Calculated properties

r²SCAN run on rhombohedral As1 B2 Na6 P3 [R3] finished: reciprocal of the direction-averaged inverse hole effective mass = 0.759 m_e
r²SCAN run on triclinic Al1 Hg1 Se1 Te3 Tl1 [P1] finished: reciprocal of the direction-averaged inverse hole effective mass = 0.247 m_e
GGA-PBEsol run on tetragonal Ga1 Na1 Se2 [I4̄2d] finished: reciprocal of the direction-averaged inverse hole effective mass = 0.451 m_e, C11 = 63.40 GPa, C12 = 25.10 GPa, C13 = 25.82 GPa, C33 = 24.22 GPa
r²SCAN run on rhombohedral ordered Rb₂S₀.₅Se₀.₅ [R3̄m] (remark: doubtful) finished: reciprocal of the direction-averaged inverse hole effective mass = 2.948 m_e
r²SCAN run on SrSnPbTe3 [Imm2] finished: reciprocal of the direction-averaged inverse hole effective mass = 0.213 m_e
TASK run on triclinic Ag1 O1 S3 V1 Zn1 [P1] finished: reciprocal of the direction-averaged inverse hole effective mass = 1.032 m_e
TASK run on trigonal Ba3 S2 Te1 [P3̄m1] finished: reciprocal of the direction-averaged inverse hole effective mass = 0.775 m_e
HSE run on Na4Br3I [Pm-3m] finished: reciprocal of the direction-averaged inverse hole effective mass = 0.950 m_e
BLYP run on rhombohedral Co1 K1 Se2 [R3m] finished: reciprocal of the direction-averaged inverse hole effective mass = 2.753 m_e
HSE run on tetragonal Al1 Cl5 Cs2 [I4mm] (remark: doubtful) finished: reciprocal of the direction-averaged inverse hole effective mass = 3.064 m_e
r2SCAN+rVV10 run on monoclinic In1 Li5 O4 [P2/m] (remark: doubtful) finished: reciprocal of the direction-averaged inverse hole effective mass = 1.812 m_e
GGA-PBEsol run on monoclinic Li2 S4 Sc1 Y1 [P2/m] finished: reciprocal of the direction-averaged inverse hole effective mass = 0.703 m_e, modulus of rigidity (Hill average) = 35.86 GPa, Hill-averaged Young's modulus = 88.54 GPa, highest phonon frequency at q = 0 for the cell used in the calculation = 337.7 cm-1, νH = 0.234, longitudinal wave velocity of the polycrystalline aggregate = 5.773 km s⁻¹
GGA-PBEsol run on tetragonal As1 O4 Sb1 [I4₁/a] finished: reciprocal of the direction-averaged inverse hole effective mass = 1.019 m_e, highest phonon frequency at q = 0 for the cell used in the calculation = 755.6 cm-1
HISS run on tetragonal Al1 Fe1 La2 O6 [I4/m] (remark: not the ground state) finished: reciprocal of the direction-averaged inverse hole effective mass = 1.525 m_e, maximum spin magnetic moment on a single atom = 4.206 Bohr magnetons
GGA-PBEsol run on tetragonal ordered Mg₀.₈Zn₀.₂Se [I4/m] (remark: doubtful) finished: reciprocal of the direction-averaged inverse hole effective mass = 0.565 m_e
r2SCAN+D3(BJ)-ATM run on tetragonal Ca1 Cu2 S4 Si1 [I4̄2m] finished: reciprocal of the direction-averaged inverse hole effective mass = 0.870 m_e
GGA-PBEsol run on tetragonal Al1 Ga1 Na2 S4 [I4̄] finished: reciprocal of the direction-averaged inverse hole effective mass = 0.692 m_e, modulus of rigidity (Hill average) = 11.42 GPa, Hill-averaged Young's modulus = 30.98 GPa, C11 = 80.66 GPa, C12 = 29.27 GPa
r2SCAN+rVV10 run on BaTiN2 [P4/nmm] (remark: doubtful) finished: reciprocal of the direction-averaged inverse hole effective mass = 0.836 m_e
GGA-PBEsol run on monoclinic Na2 Pb2 Se3 [C2/m] finished: reciprocal of the direction-averaged inverse hole effective mass = 0.318 m_e, modulus of rigidity (Hill average) = 11.14 GPa, Hill-averaged Young's modulus = 28.91 GPa, νH = 0.297, longitudinal wave velocity of the polycrystalline aggregate = 2.736 km s⁻¹
r2SCAN+rVV10 run on tetragonal Ba1 F4 Pb1 [P4/mmm] finished: reciprocal of the direction-averaged inverse hole effective mass = 2.527 m_e
PBEsol+D3(BJ) run on Ga2BP3 [P3m1] finished: reciprocal of the direction-averaged inverse hole effective mass = 0.237 m_e
r2SCAN+SOC run on tetragonal As4 Mg1 Sn2 Zn1 [I4̄] finished: reciprocal of the direction-averaged inverse hole effective mass = 0.125 m_e
r²SCAN run on Na2KPO4 [I-42m] (remark: doubtful) finished: reciprocal of the direction-averaged inverse hole effective mass = 4.426 m_e
GGA-PBEsol run on monoclinic As1 Sb1 Sr2 Zn1 [P2₁/m] (remark: doubtful: the gap is so narrow that the bands may be inverted) finished: reciprocal of the direction-averaged inverse hole effective mass = 0.143 m_e
SCAN+rVV10 run on NbIO4F2 [P1] (remark: doubtful) finished: reciprocal of the direction-averaged inverse hole effective mass = 1.316 m_e
GGA-PBEsol run on monoclinic Ba3 Mo1 O6 [C2/m] finished: reciprocal of the direction-averaged inverse hole effective mass = 1.772 m_e, modulus of rigidity (Hill average) = 21.70 GPa, Hill-averaged Young's modulus = 60.64 GPa, νH = 0.397, longitudinal wave velocity of the polycrystalline aggregate = 4.570 km s⁻¹
rVV10 run on monoclinic Cl4 Mo1 O4 W1 [Pm] (remark: doubtful) finished: reciprocal of the direction-averaged inverse hole effective mass = 1.779 m_e
r²SCAN run on Sn2CN4 [Aea2] (remark: doubtful) finished: reciprocal of the direction-averaged inverse hole effective mass = 2.748 m_e
r²SCAN run on hexagonal Ga2 Ge1 Rb2 Si1 [P6̄m2] (remark: doubtful: the gap is so narrow that the bands may be inverted) finished: reciprocal of the direction-averaged inverse hole effective mass = 0.083 m_e
r²SCAN run on InPO4 [I41/amd] finished: reciprocal of the direction-averaged inverse hole effective mass = 4.301 m_e, modulus of rigidity (Hill average) = 68.37 GPa, Hill-averaged Young's modulus = 180.0 GPa, C11 = 263.2 GPa, C12 = 44.18 GPa
r²SCAN run on monoclinic Al1 Ga2 In1 Se6 [Cm] (remark: doubtful) finished: reciprocal of the direction-averaged inverse hole effective mass = 1.072 m_e
r2SCAN+D3(BJ) run on orthorhombic F6 N1 O2 V1 [Cmmm] (remark: doubtful) finished: reciprocal of the direction-averaged inverse hole effective mass = 5.441 m_e